(010)-oriented monoclinic NbScSr₂O₆ surface in P2₁/c, 5.7 Å thick by r2SCAN+rVV10 → electron affinity 1.40 eV